Compound; Case; Functional; Remark; C_Q(¹⁷O) [MHz]
InGaZnO4 in the amorphous phase; "O atom (bonded to 1 In, 1 Ga and 2 Zn; 3.32 Å from the defect) at an O vacancy holding one H (charge +1; as H on metal; the missing O was bonded to 1 In and 3 Zn; nearest metals Zn at 1.9 Å, Zn at 2.0 Å, In at 2.0 Å, Zn at 2.8 Å and Zn at 3.3 Å)"; LAK on r2SCAN geometries; "such values missed their lab check; a learned potential made the glass; includes a lasting rearrangement of the glass"; -2.28